Computed values

PET-OMat-S (machine-learned potential) run on ScPdGa (P-6m2) finished: wavenumber of the lowest-lying optical phonon at the Brillouin zone centre (negative if imaginary) = 90.06 1/cm
PET-OMAD-S (machine-learned potential) run on AgSnBi (F-43m) finished: wavenumber of the lowest-lying optical phonon at the Brillouin zone centre (negative if imaginary) = 70.54 1/cm